Computed values

We ran HSE06 with spin–orbit coupling on n-type carriers in BaCaTaN3 [Cmcm] and found that its Seebeck coefficient at 600 K (doping 1e+18 per cm³) is -560 μV/K, its Seebeck coefficient at 600 K (doping 1e+19 per cm³) is -364 μV/K, its Seebeck coefficient at 600 K (doping 1e+20 per cm³) is -183 μV/K and its Seebeck coefficient at 600 K (doping 1e+21 per cm³) is -77 μV/K. We ran HSE06 with spin–orbit coupling on p-type transport in InPSe3S [P1] and found that its Seebeck coefficient at 600 K (doping 1e+18 per cm³) is 615 μV/K, its Seebeck coefficient at 600 K (doping 1e+19 per cm³) is 420 μV/K, its Seebeck coefficient at 600 K (doping 1e+20 per cm³) is 245 μV/K and its Seebeck coefficient at 600 K (doping 1e+21 per cm³) is 130 μV/K. We ran r2SCAN with spin–orbit coupling on n-type carriers in SrTaSbO6 [P-31c] and found that its Seebeck coefficient at 600 K (doping 1e+18 per cm³) is -637 μV/K, its Seebeck coefficient at 600 K (doping 1e+19 per cm³) is -439 μV/K, its Seebeck coefficient at 600 K (doping 1e+20 per cm³) is -240 μV/K and its Seebeck coefficient at 600 K (doping 1e+21 per cm³) is -60 μV/K. We ran HSE06 with spin–orbit coupling on n-type carriers in Zn2Sn2As3P [C2] and found that its Seebeck coefficient at 600 K (doping 1e+18 per cm³) is -251 μV/K, its Seebeck coefficient at 600 K (doping 1e+19 per cm³) is -111 μV/K and its Seebeck coefficient at 600 K (doping 1e+20 per cm³) is -121 μV/K. When holes in paraelectric LiNbO3 [R-3c] is calculated with HSE06 with spin–orbit coupling, the Seebeck coefficient at 600 K (doping 1e+18 per cm³) is 835 μV/K, the Seebeck coefficient at 600 K (doping 1e+19 per cm³) is 637 μV/K, the Seebeck coefficient at 600 K (doping 1e+20 per cm³) is 439 μV/K and the Seebeck coefficient at 600 K (doping 1e+21 per cm³) is 248 μV/K. We ran HSE06 with spin–orbit coupling on electrons in Sr3SiO [Imma] and found that its Seebeck coefficient at 600 K (doping 1e+18 per cm³) is -463 μV/K, its Seebeck coefficient at 600 K (doping 1e+19 per cm³) is -276 μV/K and its Seebeck coefficient at 600 K (doping 1e+20 per cm³) is -115 μV/K. We ran r2SCAN with spin–orbit coupling on n-type carriers in KLaO2 [R-3m] and found that its Seebeck coefficient at 600 K (doping 1e+18 per cm³) is -665 μV/K, its Seebeck coefficient at 600 K (doping 1e+19 per cm³) is -467 μV/K, its Seebeck coefficient at 600 K (doping 1e+20 per cm³) is -272 μV/K and its Seebeck coefficient at 600 K (doping 1e+21 per cm³) is -107 μV/K. We ran HSE06 with spin–orbit coupling on n-type carriers in BaCa2(AsO4)2 [R-3] and found that its Seebeck coefficient at 600 K (doping 1e+18 per cm³) is -475 μV/K, its Seebeck coefficient at 600 K (doping 1e+19 per cm³) is -280 μV/K and its Seebeck coefficient at 600 K (doping 1e+20 per cm³) is -112 μV/K. We ran r2SCAN+U with spin–orbit coupling on n-type carriers in BaNiO2 [Cmcm] and found that its Seebeck coefficient at 600 K (doping 1e+18 per cm³) is -778 μV/K, its Seebeck coefficient at 600 K (doping 1e+19 per cm³) is -580 μV/K, its Seebeck coefficient at 600 K (doping 1e+20 per cm³) is -385 μV/K and its Seebeck coefficient at 600 K (doping 1e+21 per cm³) is -204 μV/K. When electrons in Sr6HfO8 [Fm-3m] is calculated with r2SCAN with spin–orbit coupling, the Seebeck coefficient at 600 K (doping 1e+18 per cm³) is -505 μV/K, the Seebeck coefficient at 600 K (doping 1e+19 per cm³) is -310 μV/K, the Seebeck coefficient at 600 K (doping 1e+20 per cm³) is -146 μV/K and the Seebeck coefficient at 600 K (doping 1e+21 per cm³) is -88 μV/K. When n-type carriers in NH4BeF3 [P2_1/c] is calculated with r2SCAN with spin–orbit coupling, the Seebeck coefficient at 600 K (doping 1e+18 per cm³) is -521 μV/K, the Seebeck coefficient at 600 K (doping 1e+19 per cm³) is -324 μV/K and the Seebeck coefficient at 600 K (doping 1e+20 per cm³) is -145 μV/K. When electrons in hexagonal BaBr2 [P-62m] is calculated with r2SCAN with spin–orbit coupling, the Seebeck coefficient at 600 K (doping 1e+18 per cm³) is -512 μV/K, the Seebeck coefficient at 600 K (doping 1e+19 per cm³) is -316 μV/K and the Seebeck coefficient at 600 K (doping 1e+20 per cm³) is -138 μV/K. We ran HSE06 with spin–orbit coupling on n-type carriers in CaMg2As2 [P-3m1] and found that its Seebeck coefficient at 600 K (doping 1e+18 per cm³) is -633 μV/K, its Seebeck coefficient at 600 K (doping 1e+19 per cm³) is -435 μV/K, its Seebeck coefficient at 600 K (doping 1e+20 per cm³) is -240 μV/K and its Seebeck coefficient at 600 K (doping 1e+21 per cm³) is -76 μV/K. When p-type transport in CdAs2 [I4_122] is calculated with r2SCAN with spin–orbit coupling (remark: The undoped crystal's own electrons and holes change the coefficient by 10 μV/K or more up to 10¹⁸ per cm³ at 600 K and up to 10¹⁹ at 900 K, and the second set's often at heavier doping and lower temperature too. Those values, of which some even have their sign reversed, hang on the gap, and on giving electrons and holes the same relaxation time. r2SCAN usually makes a gap too narrow. HSE06 gives these bands a gap of 0.93 eV), the Seebeck coefficient at 600 K (doping 1e+18 per cm³) is 610 μV/K, the Seebeck coefficient at 600 K (doping 1e+19 per cm³) is 432 μV/K, the Seebeck coefficient at 600 K (doping 1e+20 per cm³) is 245 μV/K and the Seebeck coefficient at 600 K (doping 1e+21 per cm³) is 83 μV/K. When p-type transport in Ag2MgGeS4 [Pmn2_1] is calculated with r2SCAN with spin–orbit coupling, the Seebeck coefficient at 600 K (doping 1e+18 per cm³) is 684 μV/K, the Seebeck coefficient at 600 K (doping 1e+19 per cm³) is 486 μV/K, the Seebeck coefficient at 600 K (doping 1e+20 per cm³) is 293 μV/K and the Seebeck coefficient at 600 K (doping 1e+21 per cm³) is 123 μV/K. When n-type carriers in MgZnSe2 [Pmn2_1] is calculated with r2SCAN with spin–orbit coupling, the Seebeck coefficient at 600 K (doping 1e+18 per cm³) is -365 μV/K, the Seebeck coefficient at 600 K (doping 1e+19 per cm³) is -180 μV/K and the Seebeck coefficient at 600 K (doping 1e+20 per cm³) is -56 μV/K. When n-type carriers in TbRhSi3 [I4mm] is calculated with HSE06, the Seebeck coefficient at 600 K (doping 1e+18 per cm³) is 3 μV/K, the Seebeck coefficient at 600 K (doping 1e+19 per cm³) is 3 μV/K, the Seebeck coefficient at 600 K (doping 1e+20 per cm³) is 3 μV/K and the Seebeck coefficient at 600 K (doping 1e+21 per cm³) is 4 μV/K. We ran HSE06 with spin–orbit coupling on n-type carriers in Cu2ScInO4 [P-3m1] and found that its Seebeck coefficient at 600 K (doping 1e+18 per cm³) is -511 μV/K, its Seebeck coefficient at 600 K (doping 1e+19 per cm³) is -316 μV/K and its Seebeck coefficient at 600 K (doping 1e+20 per cm³) is -137 μV/K. We ran r2SCAN with spin–orbit coupling on electrons in NaCdVO4 [Cmcm] and found that its Seebeck coefficient at 600 K (doping 1e+18 per cm³) is -814 μV/K, its Seebeck coefficient at 600 K (doping 1e+19 per cm³) is -616 μV/K, its Seebeck coefficient at 600 K (doping 1e+20 per cm³) is -419 μV/K and its Seebeck coefficient at 600 K (doping 1e+21 per cm³) is -230 μV/K. When p-type transport in chalcopyrite InGaP2 [I-42d] is calculated with r2SCAN with spin–orbit coupling, the Seebeck coefficient at 600 K (doping 1e+18 per cm³) is 626 μV/K, the Seebeck coefficient at 600 K (doping 1e+19 per cm³) is 428 μV/K, the Seebeck coefficient at 600 K (doping 1e+20 per cm³) is 240 μV/K and the Seebeck coefficient at 600 K (doping 1e+21 per cm³) is 87 μV/K. When holes in CaMgSi [Pnma] is calculated with r2SCAN with spin–orbit coupling (remark: The undoped crystal's own electrons and holes change the coefficient by 10 μV/K or more up to 10¹⁸ per cm³ at 300 K, up to 10¹⁹ at 600 K and up to 10²⁰ at 900 K, and the second set's often at heavier doping and lower temperature too. Those values, of which some even have their sign reversed, hang on the gap, and on giving electrons and holes the same relaxation time. r2SCAN usually makes a gap too narrow. HSE06 gives these bands a gap of 0.29 eV), the Seebeck coefficient at 600 K (doping 1e+18 per cm³) is -13 μV/K, the Seebeck coefficient at 600 K (doping 1e+19 per cm³) is 79 μV/K, the Seebeck coefficient at 600 K (doping 1e+20 per cm³) is 150 μV/K and the Seebeck coefficient at 600 K (doping 1e+21 per cm³) is 69 μV/K. We ran r2SCAN with spin–orbit coupling on p-type transport in Li2B2Se5 [C2/c] and found that its Seebeck coefficient at 600 K (doping 1e+18 per cm³) is 660 μV/K, its Seebeck coefficient at 600 K (doping 1e+19 per cm³) is 464 μV/K, its Seebeck coefficient at 600 K (doping 1e+20 per cm³) is 278 μV/K and its Seebeck coefficient at 600 K (doping 1e+21 per cm³) is 132 μV/K. We ran HSE06 with spin–orbit coupling on n-type carriers in Ba5Bi2O10 [Cc] and found that its Seebeck coefficient at 600 K (doping 1e+18 per cm³) is -519 μV/K, its Seebeck coefficient at 600 K (doping 1e+19 per cm³) is -322 μV/K, its Seebeck coefficient at 600 K (doping 1e+20 per cm³) is -140 μV/K and its Seebeck coefficient at 600 K (doping 1e+21 per cm³) is -18 μV/K. When p-type transport in ThAs2 [Pnma] is calculated with r2SCAN with spin–orbit coupling (remark: The undoped crystal's own electrons and holes change the coefficient by 10 μV/K or more up to 10²⁰ per cm³ at 300 K, up to 10²⁰ at 600 K and up to 10²⁰ at 900 K, and the second set's often at heavier doping and lower temperature too. Those values hang on the overlap, and on giving electrons and holes the same relaxation time. r2SCAN can close a real gap. HSE06 gives these bands no gap), the Seebeck coefficient at 600 K (doping 1e+18 per cm³) is 27 μV/K, the Seebeck coefficient at 600 K (doping 1e+19 per cm³) is 30 μV/K, the Seebeck coefficient at 600 K (doping 1e+20 per cm³) is 58 μV/K and the Seebeck coefficient at 600 K (doping 1e+21 per cm³) is 51 μV/K.